low-density a-InGaZnO4 (ρ = 5.24 g/cm³), O atom (bonded to 1 In and 2 Ga; to 1 In, 2 Ga and 1 Zn without the defect; 3.98 Å from the defect) at an O vacancy holding two H (charge 0; as two H on metals; the missing O was bonded to 2 In and 2 Zn; nearest metals In at 1.9 Å, In at 2.2 Å, Zn at 2.3 Å, Zn at 2.3 Å and Ga at 3.4 Å)
functional: HSE06 on r2SCAN geometries
remark: such values missed their lab check; a learned potential made the glass
¹⁷O QCC (C_Q): 4.47 MHz